First-principles data

| Crystal | Space group | System | Theory | Remark | Result |
|---|---|---|---|---|---|
| Al | Fm-3m | free-standing 0.46 nm thick (111) film, 2 atomic layers | PBEsol on rescaled r2SCAN geometries | - | density of states at the Fermi level 0.600 states/(eV atom) |
| Br2_ad → 2 Br_ad step on the Si-terminated (112) slab of tetragonal WSi2 | - | - | harmonic transition-state theory on rev-vdW-DF2 | this method missed its lab check on barriers; no saddle, as the path falls straight to the products; a reactant or product has no intact minimum | log10 of the site-normalized backward rate constant in s⁻¹ at unit coverages, 300 °C -11.7 |
| amorphous indium-zinc oxide (1:2 In:Zn) | - | In atom (bonded to 6 O; 3.44 Å from the defect) at two interstitial H from a split H2 (charge 0; as one H on metal and a hydroxyl; the metals nearest to either H are Zn at 1.6 Å, Zn at 2.4 Å, Zn at 2.4 Å, Zn at 2.5 Å and In at 2.6 Å) | LAK on r2SCAN geometries | such values missed their lab check, which had only other elements; a learned potential made the glass | ¹¹⁵In quadrupolar coupling constant C_Q 178 MHz |
| amorphous 1:1:2 indium-gallium-zinc oxide | - | O atom (bonded to 2 Ga and 1 Zn; 2.95 Å from the defect) at an O vacancy holding one H (charge -1; as H on metal; the missing O was bonded to 1 In, 1 Ga and 1 Zn; nearest metals Ga at 1.7 Å, In at 2.2 Å, Zn at 2.4 Å, Zn at 3.1 Å and Zn at 3.2 Å) | HSE06 on r2SCAN geometries | such values missed their lab check; a learned potential made the glass; it may ionize in a larger cell; metals trap two of the electrons, and in HSE06 such forms are almost never as stable as charge +1 | oxygen-17 quadrupolar coupling C_Q 4.58 MHz |